First-principles data

rev-vdW-DF2 gives the band of the skeletal bend at N bonded to two C and Hf (mixed with the skeletal bend at Hf bonded to three N and two O; the 2nd highest in wavenumber of 3 such; 2 modes per cell) at the reacting site after the step O-H* + Hf(NEt2)4 → O-Hf(NEt2)3* + HNEt2 on (101)-oriented alpha-cristobalite SiO2 with 4.9 Q3 Si-OH surface sites per nm² (1.6 nm² cell) (remark: not checked against measurements; the product may have lower forms; less sure, as it couples to atoms that were held) an infrared intensity (per cell, field normal to the surface) of 16 km/mol.
r²SCAN+rVV10 predicts that the band of the C-Si stretch of SiH2 bonded to C and Cl (mixed with the Si-C stretch of C bonded to four Si; one mode per cell) at the reacting site after the step SiH2Cl2(g) → SiH2Cl* + Cl* (at the two atoms of one dimer (bare Si and bare C)) on otherwise H-covered Si(001)-2×1 (2.4 nm² cell) (remark: not checked against measurements; the product may have lower forms) has an infrared intensity (per cell, field normal to the surface) of 48 km/mol.